We ran r2SCAN+rVV10 on orthorhombic Se2Si in Ibam and found that its percent change in lattice parameter a per 1% change in volume is 0.46, its percent change in lattice parameter b per 1% change in volume is 0.45 and its axial strain ε_c (%) at a volume strain of 1% is 0.09.

When orthorhombic Li2O2 in Pnma is calculated with r²SCAN, the formation enthalpy is -1.5 eV/atom. Experiment gives Li2O2 (hexagonal, P63/mmc) a formation enthalpy of -636 kJ/mol.

We ran r²SCAN on rhombohedral As4Ga4HgS in R3m (at a temperature of 600 K) and found that its wavenumber below which vibrational modes carry 50% of the heat current is 80 cm-1 and its wavenumber below which vibrational modes carry 90% of the heat current is 145 cm-1.

We ran PBEsol on tetragonal Co2Pd in I4/mmm and found that its ρ_a(300 K) is 2.8 μΩ-cm and its ρ_c(300 K) is 3.4 μΩ-cm.

When holes in tetragonal Cd4MgO5 in I4/m is calculated with HSE06 + spin-orbit coupling, the thermopower S with 1e+18 carriers/cm³ at 600 K is 803 uV/K, the thermopower S with 1e+19 carriers/cm³ at 600 K is 605 uV/K, the thermopower S with 1e+20 carriers/cm³ at 600 K is 407 uV/K and the thermopower S with 1e+21 carriers/cm³ at 600 K is 213 uV/K.

We ran r2SCAN + spin-orbit coupling on electrons in the conduction band of orthorhombic Cl3CuK2 in Pnma and found that its thermopower S with 1e+18 carriers/cm³ at 300 K is -389 uV/K, its thermopower S with 1e+19 carriers/cm³ at 300 K is -199 uV/K and its thermopower S with 1e+20 carriers/cm³ at 300 K is -68 uV/K.

When orthorhombic CdSTe4Zn4 in Imm2 is calculated with r2SCAN+rVV10 and r2SCAN, the largest longitudinal component of the piezoelectric stress tensor in any direction is 0.04 C/m2, the piezoelectric coefficient d_33 maximized over crystal orientation is 0.6 pC/N, the highest piezoelectric d constant for shear deformation is 0.8 pC/N, the absolute hydrostatic piezoelectric constant d_h is 0.4 pC/N, the largest longitudinal open-circuit electric field per unit uniaxial stress is 6.4 mV m/N and the largest squared electromechanical coupling coefficient for thickness vibration is 0.0 %.

We ran HSE06 + spin-orbit coupling on electrons in the conduction band of trigonal MoS3SeW in P3m1 and found that its thermopower S with 1e+18 carriers/cm³ at 600 K is -530 uV/K, its thermopower S with 1e+19 carriers/cm³ at 600 K is -332 uV/K, its thermopower S with 1e+20 carriers/cm³ at 600 K is -142 uV/K and its thermopower S with 1e+21 carriers/cm³ at 600 K is -88 uV/K.

When Na3Fe5O9 in C2/c is calculated with r2SCAN+U and HSE06, the ν of the strongest IR band is 621 cm-1, the integrated intensity of the strongest infrared absorption band is 1707 km/mol, the IR intensity summed over all modes is 11040 km/mol and the largest ω_LO among the polar modes is 766 cm-1.

We ran r²SCAN on orthorhombic BLa3N2O3 in Pnma (at a temperature of 600 K) and found that its κ_L,a is 1.6 W/mK, its lattice thermal conductivity κ_l in the b direction is 2.0 W/mK and its phonon thermal conductivity parallel to c is 1.5 W/mK.

We ran HSE06 + spin-orbit coupling on tetragonal HfPd4Sb4Zr2 in I-42m and found that its ratio of a-axis electrical conductivity to relaxation time at 600 K without doping is 0.0028 ×10¹⁸ per Ω m s, its ratio of a-axis electrical conductivity to relaxation time at 900 K without doping is 0.074 ×10¹⁸ per Ω m s, its σ_c/τ (undoped, 600 K) is 0.0020 ×10¹⁸ per Ω m s and its σ_c/τ (undoped, 900 K) is 0.065 ×10¹⁸ per Ω m s.

When ZnFeIrO6 in P-31c is calculated with r2SCAN+U, the hull distance is 120 meV/atom, the volumetric mass density is 7.11 g cm⁻³ and the formation energy per atom including spin-orbit coupling is -1.111 eV/atom.